r2SCAN+rVV10 gives RbBr6Cl (P1) a hole mass 6° off [111] of 2.3 mₑ, a hole mass 11° off [11−1] of 5.4 mₑ and a hole mass 20° off [1−1−1] of 13 mₑ.
r2SCAN shifted to the HSE06 gap gives Pb2Bi2O7 (Cm) a refractive index for 589 nm light polarised at an angle of 29° to the a-axis of 2.67, a nb(589 nm) of 2.72 and a refractive index at 32° from [001] at a wavelength of 589 nm of 2.74.